{"formula": "LaHfFe₂ intermetallic", "sg": "P2/m", "xc": "PET-OMat, harmonic, on a structure that the potential relaxed and DFT didn't", "minimum optical mode frequency at Γ from a machine-learning force field (MLFF, imaginary modes negative) [cm⁻¹]": 10, "highest zone-centre mode wavenumber from an ML force field neglecting LO/TO splitting [cm⁻¹]": 333, "lowest phonon frequency at cell-doubling wavevectors from a machine-learning potential (negative if imaginary) [cm⁻¹]": 4, "imaginary soft-mode frequency from an ML potential (most negative value, 0 if none) [cm⁻¹]": 0, "upper limit of the phonon spectrum predicted by an ML potential [cm⁻¹]": 333, "mean phonon frequency ⟨ω⟩ (MLIP) [cm⁻¹]": 142}
{"formula": "scandium nickel indium silicide Sc₄Ni₂In₃Si", "sg": "Amm2", "xc": "PET-OMat, harmonic, on a structure that the potential relaxed and DFT didn't", "minimum optical mode frequency at Γ from a machine-learning force field (MLFF, imaginary modes negative) [cm⁻¹]": 36, "highest zone-centre mode wavenumber from an ML force field neglecting LO/TO splitting [cm⁻¹]": 407, "lowest phonon frequency at cell-doubling wavevectors from a machine-learning potential (negative if imaginary) [cm⁻¹]": -64, "imaginary soft-mode frequency from an ML potential (most negative value, 0 if none) [cm⁻¹]": -64, "upper limit of the phonon spectrum predicted by an ML potential [cm⁻¹]": 407}
{"formula": "HfInGa2", "sg": "I4/mmm", "xc": "PET-MAD, harmonic, on a structure that the potential relaxed and DFT didn't", "minimum optical mode frequency at Γ from a machine-learning force field (MLFF, imaginary modes negative) [cm⁻¹]": 62, "highest zone-centre mode wavenumber from an ML force field neglecting LO/TO splitting [cm⁻¹]": 193, "lowest phonon frequency at cell-doubling wavevectors from a machine-learning potential (negative if imaginary) [cm⁻¹]": 36, "imaginary soft-mode frequency from an ML potential (most negative value, 0 if none) [cm⁻¹]": 0, "upper limit of the phonon spectrum predicted by an ML potential [cm⁻¹]": 199, "mean phonon frequency ⟨ω⟩ (MLIP) [cm⁻¹]": 123}
{"formula": "barium lanthanum niobium arsenide Ba₂La₂NbAs₅", "sg": "Pmc2₁", "xc": "PET-MAD, harmonic, on a structure that the potential relaxed and DFT didn't", "minimum optical mode frequency at Γ from a machine-learning force field (MLFF, imaginary modes negative) [cm⁻¹]": 11, "highest zone-centre mode wavenumber from an ML force field neglecting LO/TO splitting [cm⁻¹]": 322, "lowest phonon frequency at cell-doubling wavevectors from a machine-learning potential (negative if imaginary) [cm⁻¹]": 6, "imaginary soft-mode frequency from an ML potential (most negative value, 0 if none) [cm⁻¹]": 0, "upper limit of the phonon spectrum predicted by an ML potential [cm⁻¹]": 323, "mean phonon frequency ⟨ω⟩ (MLIP) [cm⁻¹]": 124}
{"formula": "BiCuC₂O₆", "sg": "P2₁", "xc": "PET-MAD, harmonic, on a structure that the potential relaxed and DFT didn't", "minimum optical mode frequency at Γ from a machine-learning force field (MLFF, imaginary modes negative) [cm⁻¹]": 50, "highest zone-centre mode wavenumber from an ML force field neglecting LO/TO splitting [cm⁻¹]": 1539, "lowest phonon frequency at cell-doubling wavevectors from a machine-learning potential (negative if imaginary) [cm⁻¹]": 23, "imaginary soft-mode frequency from an ML potential (most negative value, 0 if none) [cm⁻¹]": 0, "upper limit of the phonon spectrum predicted by an ML potential [cm⁻¹]": 1553, "mean phonon frequency ⟨ω⟩ (MLIP) [cm⁻¹]": 528}
{"formula": "titanium telluride Ti₃Te₇", "sg": "C2/m", "xc": "PET-MAD, harmonic, on a structure that the potential relaxed and DFT didn't", "minimum optical mode frequency at Γ from a machine-learning force field (MLFF, imaginary modes negative) [cm⁻¹]": 4, "highest zone-centre mode wavenumber from an ML force field neglecting LO/TO splitting [cm⁻¹]": 276, "lowest phonon frequency at cell-doubling wavevectors from a machine-learning potential (negative if imaginary) [cm⁻¹]": 2, "imaginary soft-mode frequency from an ML potential (most negative value, 0 if none) [cm⁻¹]": 0, "upper limit of the phonon spectrum predicted by an ML potential [cm⁻¹]": 277, "mean phonon frequency ⟨ω⟩ (MLIP) [cm⁻¹]": 120}
{"formula": "Zr5GaBi", "sg": "Pm", "xc": "PET-OMat, harmonic, on a structure that the potential relaxed and DFT didn't", "minimum optical mode frequency at Γ from a machine-learning force field (MLFF, imaginary modes negative) [cm⁻¹]": 15, "highest zone-centre mode wavenumber from an ML force field neglecting LO/TO splitting [cm⁻¹]": 272, "lowest phonon frequency at cell-doubling wavevectors from a machine-learning potential (negative if imaginary) [cm⁻¹]": 7, "imaginary soft-mode frequency from an ML potential (most negative value, 0 if none) [cm⁻¹]": 0, "upper limit of the phonon spectrum predicted by an ML potential [cm⁻¹]": 289, "mean phonon frequency ⟨ω⟩ (MLIP) [cm⁻¹]": 141}
{"formula": "gallium chromium molybdenum telluride GaCrMoTe₄", "sg": "P3m1", "xc": "PET-OMat, harmonic, on a structure that the potential relaxed and DFT didn't", "minimum optical mode frequency at Γ from a machine-learning force field (MLFF, imaginary modes negative) [cm⁻¹]": 12, "highest zone-centre mode wavenumber from an ML force field neglecting LO/TO splitting [cm⁻¹]": 273, "lowest phonon frequency at cell-doubling wavevectors from a machine-learning potential (negative if imaginary) [cm⁻¹]": 5, "imaginary soft-mode frequency from an ML potential (most negative value, 0 if none) [cm⁻¹]": 0, "upper limit of the phonon spectrum predicted by an ML potential [cm⁻¹]": 273, "mean phonon frequency ⟨ω⟩ (MLIP) [cm⁻¹]": 135}
{"formula": "terbium titanium tantalum nitride TbTiTaN₄", "sg": "Pnma", "xc": "PET-OMat, harmonic, on a structure that the potential relaxed and DFT didn't", "minimum optical mode frequency at Γ from a machine-learning force field (MLFF, imaginary modes negative) [cm⁻¹]": 57, "highest zone-centre mode wavenumber from an ML force field neglecting LO/TO splitting [cm⁻¹]": 721, "lowest phonon frequency at cell-doubling wavevectors from a machine-learning potential (negative if imaginary) [cm⁻¹]": 49, "imaginary soft-mode frequency from an ML potential (most negative value, 0 if none) [cm⁻¹]": 0, "upper limit of the phonon spectrum predicted by an ML potential [cm⁻¹]": 816, "mean phonon frequency ⟨ω⟩ (MLIP) [cm⁻¹]": 362}
{"formula": "gallium iridium oxide Ga₂IrO₅", "sg": "C2/m", "xc": "PET-MAD, harmonic, on a structure that the potential relaxed and DFT didn't", "minimum optical mode frequency at Γ from a machine-learning force field (MLFF, imaginary modes negative) [cm⁻¹]": 18, "highest zone-centre mode wavenumber from an ML force field neglecting LO/TO splitting [cm⁻¹]": 843, "lowest phonon frequency at cell-doubling wavevectors from a machine-learning potential (negative if imaginary) [cm⁻¹]": 9, "imaginary soft-mode frequency from an ML potential (most negative value, 0 if none) [cm⁻¹]": 0, "upper limit of the phonon spectrum predicted by an ML potential [cm⁻¹]": 851, "mean phonon frequency ⟨ω⟩ (MLIP) [cm⁻¹]": 396}
{"formula": "Zn2AuSbO6", "sg": "Pbam", "xc": "PET-MAD, harmonic, on a structure that the potential relaxed and DFT didn't", "minimum optical mode frequency at Γ from a machine-learning force field (MLFF, imaginary modes negative) [cm⁻¹]": 22, "highest zone-centre mode wavenumber from an ML force field neglecting LO/TO splitting [cm⁻¹]": 739, "lowest phonon frequency at cell-doubling wavevectors from a machine-learning potential (negative if imaginary) [cm⁻¹]": 25, "imaginary soft-mode frequency from an ML potential (most negative value, 0 if none) [cm⁻¹]": 0, "upper limit of the phonon spectrum predicted by an ML potential [cm⁻¹]": 743, "mean phonon frequency ⟨ω⟩ (MLIP) [cm⁻¹]": 349}
{"formula": "tungsten nickel phosphide WNi₃P₅", "sg": "P2₁/m", "xc": "PET-MAD, harmonic, on a structure that the potential relaxed and DFT didn't", "minimum optical mode frequency at Γ from a machine-learning force field (MLFF, imaginary modes negative) [cm⁻¹]": 25, "highest zone-centre mode wavenumber from an ML force field neglecting LO/TO splitting [cm⁻¹]": 439, "lowest phonon frequency at cell-doubling wavevectors from a machine-learning potential (negative if imaginary) [cm⁻¹]": 11, "imaginary soft-mode frequency from an ML potential (most negative value, 0 if none) [cm⁻¹]": 0, "upper limit of the phonon spectrum predicted by an ML potential [cm⁻¹]": 440, "mean phonon frequency ⟨ω⟩ (MLIP) [cm⁻¹]": 257}